crystal  symmetry  case  functional  remark  result
Cl elimination from Mo((CH₃)₃CN)2Cl₂* to Mo((CH₃)₃CN)2Cl* + Cl* on the B-covered (24.0 per nm²) (110) face of molybdenum  -  periodic surface cell of 1.75 square nanometres  harmonic transition-state theory on r²SCAN+rVV10//rev-vdW-DF2  the same calculation in rev-vdW-DF2 missed its lab check on clean surfaces' barriers; the barrier may be far too high, as the path may not begin at the reactant's lowest pose; the search may have missed a lower arrangement of the layer; no saddle was found on the path; may be too fast, as any rise to the separated fragments isn't counted  log10 of the reaction probability per collision from the gas (300 °C) 0.0
non-crystalline In–Ga–Zn oxide with [In]:[Ga]:[Zn] = 2:1:3  -  Zn atom (with a share of the trapped electrons; neighbours O at 1.93, 2.00 and 2.01 Å; nearest metal In at 2.52 Å; 1.86 Å from the defect) at an O vacancy (charge 0; the missing O was bonded to 3 In and 1 Zn; nearest metals In at 1.7 Å, Zn at 1.9 Å, In at 2.5 Å, In at 2.6 Å and In at 3.2 Å)  LAK ΔSCF on r²SCAN geometries  not checked against measurements; a learned potential made the glass; includes a lasting rearrangement of the glass  core-level Zn 2p binding-energy shift (relative to its element's mean in the defect-free film) -0.08 eV
Ni(acac)2 adsorbed on Al/Ni-terminated NiAl(110) precovered with 4.9 C2H5 per nm²  -  1.64 nm² cell, acac: acetylacetonate  RPBE//rev-vdW-DF2  the same calculation in rev-vdW-DF2 missed its lab check on clean surfaces; it binds differently on the clean surface  change in adsorption energy from the clean surface (positive if weaker) 0.32 eV
monoclinic ZrO2  P21/c  Pt on Zr's site, net spin 1 μB at charge -1 and 0 μB at charge -2, in a metastable form at charge -2  DD-r²SCAN  one charge is never the lowest (negative U); the host also self-traps holes; such values missed their lab check  emission width at 0 K (hole capture at charge -2) 0.54 eV
single Si vacancy at the Si-terminated C11b-WSi₂(101) surface  -  non-reconstructed surface, lowest-γ termination  PBEsol + transition-state theory with r²SCAN vibrations  the same calculation in r2SCAN missed its lab check on pure metals' adatoms; this ideal face wouldn't be stable in equilibrium; may not be converged with the cell's size  log10 of the surface mass-transport diffusivity δD in cm³/s at 100 °C (across [010], stoichiometric crystal) -56.9; log10 of the surface mass-transport diffusivity δD in cm³/s at 300 °C (across [010], stoichiometric crystal) -39.9; log10 of the surface mass-transport diffusivity δD in cm³/s at 400 °C (across [010], stoichiometric crystal) -35.2
clean Ta(110)  -  Si atom (in SiH3; bonded to 3 H, and to 3 Ta of the surface; one of 2 alike) of the adsorbed product of the step Si2H6 → SiH3* + SiH3*, surface concentration Γ = 0.81 nm⁻²  r²SCAN+rVV10  the product may have lower forms  shortest bond length Si-H 1.49 Å; longest bond length Si-H 1.67 Å; shortest bond length Si-Ta (to the surface) 2.57 Å; longest bond length Si-Ta (to the surface) 2.66 Å; height above the adsorbate-free surface's top heavy atom 2.0 Å
amorphous In-Zn oxide (In:Zn = 1:3)  -  O atom (bonded to 1 In and 3 Zn; 2.96 Å from the defect) at an O vacancy holding one H (charge +1; as H on metal; the missing O was bonded to 4 Zn; nearest metals Zn at 1.9 Å, Zn at 2.0 Å, Zn at 2.1 Å, Zn at 2.7 Å and Zn at 3.4 Å)  r²SCAN  not checked against measurements; a learned potential made the glass; without the cell's charged background, about 0.2 eV higher per unit of positive charge; with the core hole its sign may differ  initial-state O 1s binding-energy shift (relative to its element's mean in the defect-free film) 0.59 eV; initial-state O 1s binding-energy shift (relative to the same atom without the defect) 0.15 eV
amorphous In-Ga-Zn oxide (In:Ga:Zn = 10:1:1)  -  Ga atom (bonded to 4 O and 1 H; to 4 O without the defect; 1.97 Å from the defect) at interstitial H (charge -1; as H on metal; nearest metals Zn at 1.9 Å, Ga at 2.0 Å, In at 2.1 Å, In at 3.1 Å and In at 3.1 Å)  HSE06 on r²SCAN geometries  such values missed their lab check; a learned potential made the glass; usually not the lowest form at this charge  quadrupole coupling C_Q of ⁷¹Ga -10.0 MHz
gaseous AlMe2(PH3)  -  name: dimethyl(phosphine)aluminium  PBE0-D3(BJ)//ωB97X-D3(BJ)  not checked against measurements; another form is lower in this method  adiabatic electron affinity (the anion is in loosely held pieces) 0.45 eV; anion vertical detachment energy (the anion is in loosely held pieces) 1.17 eV
Ta2C  P-3m1  Mg migration by the vacancy mechanism, on Ta's site, paired with a vacancy of Ta  r²SCAN  not checked against measurements; activation energies built on it missed their lab check  migration barrier (within the (001) plane) 3.76 eV; upper bound on the migration barrier (in all three dimensions) 6.43 eV; top of the highest hop in which the guest moves (above the lowest guest-vacancy pair) 2.73 eV
gas-phase silyl group transfer between MoO₂I₂ and SiHCl₃ producing MoO₂(SiCl₃)I and HI  -  -  ωB97X-D3(BJ)  -  Mo-I distance (reacting bond in the first reactant) 2.57 Å; Mo-I Mayer bond order (reacting bond in the first reactant) 1.12; Hirshfeld charge on the Mo in the first reactant 0.75 e; H-Si distance (reacting bond in the second reactant) 1.47 Å; H-Si Mayer bond order (reacting bond in the second reactant) 0.94
clean Cu(111) surface after addition of 13.7 N/nm²  -  recoil ejection of N from the surface, PKA: outermost N with 4 N–Cu bonds to the surface, direction: outward normal, cell: 0.66 nm², temperature: 0 K  r²SCAN+rVV10 on r²SCAN geometries  the same calculation in r2SCAN missed its lab check on differences between elements' cohesive energies  frozen-atom removal energy (to take neutral N far away with every atom frozen) 5.77 eV
one O2 molecule on free-standing monolayer 1H-MoS2 with one Mo vacancy  -  -  RPBE-D3(0) on r²SCAN+rVV10 geometries  r2SCAN+rVV10 missed its lab check on the few such cases measured; one such state, which may not be the lowest  energy relative to the free gas (dissociated and chemisorbed) -0.92 eV
H-terminated Si(111) (one H per surface Si atom)  -  ordered monolayer of the alkene C8H3F5 (Si-H* + R-CH=CH2 → Si-CH2CH2R*, R = pentafluorophenyl), areal density 3.13 nm⁻², 2-molecule supercell  r²SCAN+rVV10 on rev-vdW-DF2 geometries  not checked against measurements  reaction energy per molecule (from the uncoated surface and the gas, negative if favourable) -1.82 eV
(110) facet of ZnF₂  -  ligand transfer F* + SOCl2 → Cl* + SOFCl, which hands Cl to a top Zn atom (originally bonded to 5 F), in-plane supercell area: 1.65 nm2  r²SCAN+rVV10  -  zero-point correction to the activation barrier (from the adsorbed state) -0.03 eV; zero-point correction to the transition-state energy (relative to the separated reactants) 0.00 eV; zero-point correction to the adsorption energy before reaction 0.03 eV; zero-point correction to the reaction energy (from the separated reactants to the separated products) 0.00 eV
ordered Mg₀.₂₅Zn₀.₇₅Se  P4̄3m  zirconium substituting for magnesium (Zr_Mg), alloy with ordered site occupancies  DD-RSH-CAM  less sure for a partly filled d or f shell  transition level above valence band (+2/+1) 1.80 eV; transition level below conduction band (+2/+1) 1.58 eV; transition level above valence band (+1/0) 2.77 eV; transition level below conduction band (+1/0) 0.61 eV
reaction 1/14 Mo5Si3(s) + Si2Cl6(g) → 5/14 MoSi2(s) + 3/2 SiCl4(g)  -  -  optB88-vdW//rev-vdW-DF2  not checked against measurements  electronic reaction energy -0.25 eV; reaction free energy with each gas at 1 bar (200 °C) -0.50 eV; reaction free energy with each gas at 1 bar (300 °C) -0.55 eV; reaction free energy with each gas at 1 bar (400 °C) -0.59 eV
hydroxylated wurtzite ZnO(0001) (5.6 bridging OH/nm²)  -  surface O atom (bonded to H and Zn, and to Ti of the adsorbate; 0.7 Å above the adsorbate-free surface's top heavy atom) beside the adsorbed product of the step O-H* + Ti(OiPr)4 → O-Ti(OiPr)3* + iPrOH, surface concentration Γ = 0.92 nm⁻²  PBEsol ΔSCF on r²SCAN+rVV10 geometries  its lab check passed, but had no case like this; the slab has an unscreened polarization field; the slab's own field lowers the top's lines by roughly 0.2 eV against the substrate's; the product may have lower forms  core-level O 1s binding energy (from the vacuum level of the adsorbate-free surface, calibrated to one measured line) 534.00 eV; core-level O 1s binding-energy shift (relative to the substrate's own line) 0.48 eV
non-crystalline In–Ga–Zn oxide with [In]:[Ga]:[Zn] = 2:1:1  -  O atom (neighbours In at 2.16 Å (which has 6 O), In at 2.20 Å (4 O), In at 2.30 Å (6 O), In at 2.32 Å (6 O); 3.62 Å from the defect) at an O vacancy holding one H (charge 0; as H on metal; the missing O was bonded to 3 In and 1 Zn; nearest metals In at 2.0 Å, In at 2.1 Å, In at 2.4 Å, Zn at 2.5 Å and Zn at 3.5 Å)  r²SCAN  a learned potential made the glass; it may ionize in a larger cell; this form is never the stable one in HSE06  net s spin on the atom (in its PAW sphere) 0.008 electrons; net p spin on the atom (in its PAW sphere) 0.049 electrons
α-cristobalite SiO2(101) with 4.9 single silanols per nm²  -  band of the O-H stretch of hydrogen-bonded OH bonded to Mo (one mode per cell) at the reacting site before the step O-MoCl3(OH)* + H2O → O-MoCl2(OH)2* + HCl (earlier: MoCl5 binds at O-H and loses Cl as HCl, then H2O replaces the grafted group's Cl with OH, releasing HCl), 1.6 nm² cell  GGA-PBEsol  -  mean length of the stretching bonds 1.037 Å
O interstitial defect near the Al₂O₃–GaN(0001) interface  -  5.1 Å from interface 2 into the amorphous Al₂O₃, N-polar (0001̄) GaN/Al₂O₃, 2 Al + 1 O neighbours in charge state 0, 3 Al in charge state -2  HSE  one site in one model; the defect moves or rebonds away from this site; its depth differs with its charge; this method missed its lab check  isotropic O-17 hyperfine coupling of the atom with the most spin (charge state -1) -54.5 MHz
Hf₀.₅Zr₀.₅O₂ (polar orthorhombic Pca2₁) doped with Lu on 6.25% of the cation sublattice and charge-balanced by vacancies on 1.56% of O sites  -  εxx = εyy = -2% referred to the polar phase's (001) plane, this phase's own lowest-energy orientation, one SQS realization, Hf₁₅Zr₁₅Lu₂O₆₃  HSE06 on r²SCAN+rVV10 geometries  not checked against measurements  calculated band gap (counting any defect levels) 5.0 eV
O vacancy near the amorphous La₂O₃/amorphous HfO₂ interface  -  at a depth of 0.4 Å in amorphous HfO₂ from interface 2, with 3 Hf and 1 La nearest neighbors  HSE  one site in one model; a metastable level; not converged with the cell's size; this method missed its lab check  transition level above valence band of amorphous La2O3 (+1/0) 3.51 eV; transition level below conduction band of amorphous La2O3 (+1/0) 1.21 eV; transition level above valence band of amorphous HfO2 (+1/0) 4.26 eV; transition level below conduction band of amorphous HfO2 (+1/0) 1.30 eV
transition state of the gas-phase ligand exchange TiHCpCl2 + SiH4 → TiH2CpCl + SiH3Cl  -  singlet pathway  ωB97X-D3(BJ)  -  Ti-Cl distance (breaking bond) 2.43 Å; Ti-Cl Mayer bond order (breaking bond) 0.57; Si-H distance (breaking bond) 1.68 Å; Si-H Mayer bond order (breaking bond) 0.42; Ti-H distance (forming bond) 1.74 Å; Ti-H Mayer bond order (forming bond) 0.49